Computed values

Task: estimate the r2SCAN result for orthorhombic Ni2InSn [Pmm2, no. 25].
Answer: σ_abs/V for a small spherical nanoparticle in water at λ = 400–700 nm 20 μm²/μm³ and σ_abs/V for a small spherical nanoparticle in water at λ = 700–1350 nm 4.1 μm²/μm³

Task: estimate the r2SCAN result for tetragonal Sr2LaRh4Sn3 [P-4m2, no. 115].
Answer: σ_abs/V for a small spherical nanoparticle in water at λ = 400–700 nm 18 μm²/μm³ and σ_abs/V for a small spherical nanoparticle in water at λ = 700–1350 nm 6.4 μm²/μm³

Q: What does r2SCAN give for trigonal Pa9O2N14 [P-3, no. 147]?
A: The σ_abs/V for a small spherical nanoparticle in water at λ = 400–700 nm is 3.6 μm²/μm³ and the σ_abs/V for a small spherical nanoparticle in water at λ = 700–1350 nm is 0.88 μm²/μm³.

Q: What does r2SCAN give for orthorhombic Li2Nd2Ge3 [Cmcm, no. 63]?
A: The σ_abs/V for a small spherical nanoparticle in water at λ = 400–700 nm is 12 μm²/μm³ and the σ_abs/V for a small spherical nanoparticle in water at λ = 700–1350 nm is 5.6 μm²/μm³.

Q: What does r2SCAN give for PuAl2Si2 [Imma]?
A: The σ_abs/V for a small spherical nanoparticle in water at λ = 400–700 nm is 9.6 μm²/μm³ and the σ_abs/V for a small spherical nanoparticle in water at λ = 700–1350 nm is 2.6 μm²/μm³.

Task: estimate the r2SCAN+rVV10 result for monoclinic Y6SbTe3Se2 [C2/m, no. 12].
Answer: σ_abs/V for a small spherical nanoparticle in water at λ = 400–700 nm 22 μm²/μm³ and σ_abs/V for a small spherical nanoparticle in water at λ = 700–1350 nm 15 μm²/μm³

Q: What does r2SCAN give for Co2Ga5 [P63/mmc]?
A: The σ_abs/V for a small spherical nanoparticle in water at λ = 400–700 nm is 9.5 μm²/μm³ and the σ_abs/V for a small spherical nanoparticle in water at λ = 700–1350 nm is 4.3 μm²/μm³.

Q: What does r2SCAN give for YNi3Zn9 [C2/m]?
A: The σ_abs/V for a small spherical nanoparticle in water at λ = 400–700 nm is 17 μm²/μm³ and the σ_abs/V for a small spherical nanoparticle in water at λ = 700–1350 nm is 4.8 μm²/μm³.

Task: estimate the r2SCAN result for cubic ScMgRuPt [F-43m, no. 216].
Answer: σ_abs/V for a small spherical nanoparticle in water at λ = 400–700 nm 21 μm²/μm³ and σ_abs/V for a small spherical nanoparticle in water at λ = 700–1350 nm 5.8 μm²/μm³

Q: What does r2SCAN give for rhombohedral Y4MgZn2Ga [R-3m, no. 166]?
A: The σ_abs/V for a small spherical nanoparticle in water at λ = 400–700 nm is 15 μm²/μm³ and the σ_abs/V for a small spherical nanoparticle in water at λ = 700–1350 nm is 5.6 μm²/μm³.

Q: What does r2SCAN+rVV10 give for rhombohedral Ba4CaLa3Te8 [R-3m, no. 166]?
A: The σ_abs/V for a small spherical nanoparticle in water at λ = 400–700 nm is 3.3 μm²/μm³ and the σ_abs/V for a small spherical nanoparticle in water at λ = 700–1350 nm is 20 μm²/μm³.

Task: estimate the r2SCAN result for rhombohedral Sr2ZnPtO6 [R-3, no. 148].
Answer: σ_abs/V for a small spherical nanoparticle in water at λ = 400–700 nm 8.0 μm²/μm³ and σ_abs/V for a small spherical nanoparticle in water at λ = 700–1350 nm 12 μm²/μm³